Computed values

ωB97X-D3(BJ) predicts that gaseous BHEt⁻ (singlet, anion of: ethylhydridoboron) (remark: a ground state's spin is unsure) has an E_ZPE of 1.962 eV. r2SCAN ΔSCF on r2SCAN+rVV10 geometries gives an O atom (in CHO2; bonded to C, and to Ru of the surface) of reacted HCOOH (split into CHO2 (on Ru) and H (on Ru)) on bare (0001)-oriented ruthenium surface (adsorbed at an areal density of 0.99/nm²) (remark: other products may be lower) an O 1s BE (vs. E_F, one-point calibration to experiment) of 531.06 eV. r2SCAN+rVV10 predicts that wurtzite GaN in which Mg replaces 18.8% of the cations and 6.25% of the N sites are left vacant for charge compensation (stress-free, Ga₃₉Mg₉N₄₅ SQS supercell, one configuration, monodomain) (remark: not checked against measurements) has a stiffness coefficient C11 of 266 GPa, a stiffness coefficient C12 of 111 GPa, a stiffness coefficient C13 of 86 GPa, a stiffness coefficient C33 of 296 GPa and a stiffness coefficient C44 of 72 GPa. DFT-r2SCAN predicts that As on Te's site at the coherent twin boundary on (111) in cadmium telluride [F-43m] (rotation twin, q = -1) has an arsenic Bader net charge at the nearest site to the fault plane of -0.74 e, a distance between arsenic and its closest atom, for As on the site nearest the fault plane of 2.582 Å, a Bader charge of As far from the fault of -0.74 e and a distance between As and its closest neighboring atom, far from the fault of 2.58 Å. transition-state theory on HSE06-D3(BJ)//r2SCAN+rVV10 predicts that HfCl4 adsorbed on a full inhibitor layer of (dimethylamino)trimethylsilane (bound by SiMe3(NMe2) + H* → SiC3H9* + C2H7N; 3.4 per nm²) on amorphous InGaZnO₄ with 6.9 OH/nm² (slab cell with a surface area of 1.16 nm²) (remark: not checked against measurements; one patch of a glass that a learned potential made; the slab has a lower form; with estimated vibrations) has a lg(k_des/s⁻¹), molecular desorption, T = 150 °C of 12.1 and a lg(k_des/s⁻¹), molecular desorption, T = 250 °C of 12.9. r2SCAN-D4//PBE0-D3(BJ) gives the gas-phase reaction ZnCl2 + H2S → ZnCl(SH) + HCl (remark: not checked against measurements; the saddle lies below the separated products; the barrier from the reactants' complex may be much higher) a one-step enthalpic barrier at 298 K, measured from the isolated reactants of 10.8 kJ mol⁻¹. r2SCAN+rVV10 gives one Co atom on suspended single-layer 1H-MoSe₂ with two vertically aligned Se vacancies, one per face (activated state for permeation through the membrane) an out-of-plane distance from the center plane of the sheet of 0.00 Å, a q_Bader(Co) of -0.37 e, a Hirshfeld atomic spin moment, Co of 1.23 μ_B, a total magnetic moment of 1 μ_B, a d_min(Co–Mo) of 2.19 Å and an energy penalty for distorting the sheet of 2.60 eV. PBEsol + dilute-defect thermodynamics gives Ta on Si's site in Ta2Si [I4/mcm] (remark: not checked against measurements) a low-temperature effective formation energy at exact stoichiometry of 3.31 eV. r2SCAN+rVV10 gives the coincidence interface of Rh(111) with β-Si3N4(0001) (coincidence-site match of 25:3 surface cells, θ = 30°, Si₃N₄ strain 2%, 2%) (remark: not checked against measurements; an idealized interface) a cleavage energy within the Rh, with the interfacial Rh layer remaining attached of 4.60 J/m^2. DFT-r2SCAN predicts that slip by 1/2[1-10] on (110) in magnesia [Fm-3m] (2% biaxial compressive strain in the plane) has a magnitude of the slip displacement vector of 2.913 Å. r2SCAN+rVV10 predicts that Si₂H₆ on hydroxylated hexagonal La₂O₃(0001) at 10.0 OH nm⁻² (intact molecule, surface coverage 0.83 nm^-2) (remark: one of several forms of this termination; the surface is metastable, as it has a lower form) has an adsorption-induced vacuum level shift of 0.21 eV. RPBE//PBE0-D3(BJ) predicts that the gas-phase reaction Al(N(CH3)2)2Cl → Al(N(CH3)2)(CH3N)Cl + CH3 (remark: not checked against measurements) has a ΔH_rxn at 298 K of 311.8 kJ mol⁻¹. RPBE ΔSCF on r2SCAN+rVV10 geometries gives a C atom (bonded to 2 H and 2 C; one of 2 alike) of intact adsorbed trimethyl(pyrrolidino)silane on clean TiN(100) surface (adsorbed at an areal density of 0.86/nm²) (remark: its lab check passed, but had no case like this; the hole is probably overscreened in this small cell) a C 1s BE (vs. E_F, one-point calibration to experiment) of 286.41 eV. ωB97X-D3(BJ) predicts that gaseous NiPr2 (name: diisopropylaminyl radical) has a spin population on each CH group (Hirshfeld) of 0.05 and a net Hirshfeld spin population at the N site of 0.75. LAK on r2SCAN geometries predicts that a Zn atom (bonded to 4 O; 2.53 Å from the defect) at interstitial H (charge +1; as a hydroxyl; nearest metals Zn at 2.5 Å, Zn at 2.5 Å, In at 2.7 Å, In at 2.9 Å and Zn at 3.1 Å) in amorphous In-Zn oxide (In:Zn = 1:2) (remark: such values missed their lab check; a learned potential made the glass; includes a lasting rearrangement of the glass) has a C_Q(⁶⁷Zn) of 25.9 MHz. harmonic transition-state theory on RPBE//rev-vdW-DF2 gives the reaction CHOH* → COH* + H* on Mo/N-terminated β-Mo2N(001) (remark: the program warned about an electronic state; only an estimate, as no saddle converged) a decadic logarithm of the forward rate coefficient in s⁻¹ at 200 °C of 11.4, a decadic logarithm of the forward rate coefficient in s⁻¹ at 300 °C of 11.7 and a decadic logarithm of the forward rate coefficient in s⁻¹ at 400 °C of 11.9. r2SCAN+rVV10//rev-vdW-DF2 predicts that CCCC adsorbed on the Ir (111) facet (remark: the same calculation in rev-vdW-DF2 missed its lab check) has a formation energy ΔE_f with respect to gaseous CH₄ and H₂ of 7.85 eV. r2SCAN+rVV10 predicts that single Re atom on freestanding monolayer 1H-MoS₂ with an O_S substitutional defect in the upper face (relaxed adsorption geometry, approach from above) (remark: this method missed its lab check) has an atom height above the monolayer mid-plane of 1.79 Å. HSE06 on r2SCAN+rVV10 geometries predicts that the polar o-phase of HfO₂ (Pca2₁) (lattice-matched to the polar phase's (101) plane under +2% biaxial strain, in its own preferred orientation by energy) (remark: not checked against measurements) has a film energy relative to the polar orthorhombic phase (Pca2_1) film of 0.0 meV per formula unit. r2SCAN on r2SCAN+rVV10 geometries gives a C atom (in C6H13S; bonded to 2 H and 2 C; one of 4 alike) of reacted HexSH (split into C6H13S (on Zr) and H (on O)) on hydroxylated monoclinic ZrO2(-111), with 4.5 bridging OH per nm² (coverage 0.75 per nm²) (remark: other products may be lower) an atoms-in-molecules (AIM) charge on C in the ground state of 0.08 e, a C Bader charge (core-hole state, incl. hole charge) of -1.05 e, a change in adsorbate Bader electron population from the ground state to the core-hole state (overestimates electron transfer) of 0.15 and a peak-to-peak variation of the initial-state carbon 1s shift among like atoms of 0.23 eV. ωB97M-V//PBE0-D3(BJ) predicts that the gas-phase reaction La(iPr)3 → LaH(iPr)2 + propene (remark: not checked against measurements) has a heat of reaction at 298 K (ΔH, negative if exothermic) of 108.3 kJ mol⁻¹, a Gibbs free energy of reaction at 298 K and 1 bar of 55 kJ mol⁻¹, a Gibbs free energy of reaction at 500 K and 1 bar of 16 kJ mol⁻¹ and a Gibbs free energy of reaction at 700 K and 1 bar of -22 kJ mol⁻¹. PBEsol + defect scattering theory gives P on Si's site in WSi2 [I4/mmm] (remark: not checked against measurements; only the initial slope, as a whole at.% may add far less; may not be converged with the cell's size) an orientationally averaged specific residual resistivity (dilute limit) of 6.31 μΩ cm per at.%. LC-ωPBE-D3(BJ)/SMD//B3LYP-D4 with no outer waters predicts that the aqueous conversion of [Ni(C4H3O6)(H2O)3]⁻ (octahedral, triplet, ligand bound by 1 alcohol O and 2 carboxyl O, protonated at alcohol O) to [Ni(C4H3O6)(H2O)3]⁻ (octahedral, triplet, ligand bound by 1 alcohol O, 1 alcohol OH and 1 carboxyl O, protonated at coordinated alcohol O) (ligand, in any protonation state: L-tartrate) (remark: not checked against measurements) has a standard Gibbs free energy change at 25 °C of 3.6 kJ mol⁻¹. r2SCAN+rVV10 predicts that the reaction B (second layer) + Ge (top layer) → B (top layer) + Ge (second layer) (direct exchange between the top two layers; the two bonded atoms swap places directly, with no adatom or vacancy to help) on clean Ge(001)-2×1 (2.56 nm² cell) (remark: not checked against measurements; a bare dimer is flat rather than buckled in some state) has a barrier height of 2.13 eV and a reverse activation energy of 1.92 eV.